First-principles data

r²SCAN run on triclinic Cu8Ti15SbO40 (P1) finished: E_f = -2.54 eV per atom
r²SCAN run on K2SrCdSb2 (Pmc21) finished: E_f = -0.79 eV per atom
r2SCANh run on PdV2O6 (C2/c) finished: E_f = -2.05 eV per atom
r²SCAN run on monoclinic lead phosphate (Pb3(PO4)2) (C2/c) finished: E_f = -2.07 eV per atom; vs measured: formation enthalpy = -620.3 kcal/mol, or -2.069 eV/atom (single crystal, 298 K)